Calculated properties

HfSSe (C2/m) by HSE06@PBE => calculated band gap 1.16 eV
HgCd7S6Se2 (Cm) by LDA => volume 25.2 Å³/atom
Mo3Sb2 (R-3m), at 9 GPa by r²SCAN => lattice constant a 5.675 Å, lattice constant c 19.87 Å, density 9.556 g/cm³, mean distance to the nearest neighbour 2.718 Å, shortest distance from Mo to its first shell of neighbours 2.665 Å, longest distance from Mo to its first shell of neighbours 2.956 Å
Sc5GaN6 (P4/mmm), on the lattice of Sc5InN6 by PBEsol => lowest optical phonon at the zone centre (negative if imaginary) -100.1 cm⁻¹